1. cubic BN (F-43m) with a 3.12% Se fraction on the N sublattice (2.7×10²¹ cm⁻³), neutral dopants in a periodic supercell, undoped r2SCAN lattice parameters, without SOC: HSE06 on r²SCAN geometries (remark: this method missed its lab check) calculated band-gap change ΔE$_g$ for jellium electron doping of the pure host to the same carrier concentration -0.117 eV, optical effective mass m*$_{opt}$ of the dopant-free host with as many extra electrons and a uniform neutralizing background 0.420 m_e, intraband plasma frequency of the pure host at equal electron doping with a homogeneous neutralizing background 2.95 eV
2. Mo-site-doped 2H-MoTe$_2$ (P63/mmc) with an atomic ratio Nb/(Mo + Nb) of 2% (2.6×10²⁰ cm⁻³), layered bulk, periodic dopants (q = 0), undoped r2SCAN+rVV10 cell, w/o SOC: TASK on r²SCAN+rVV10 geometries (remark: the same calculation in HSE06 missed its lab check) calculated host band gap change from the same number of free holes alone (jellium countercharge, no dopant atoms) 0.002 eV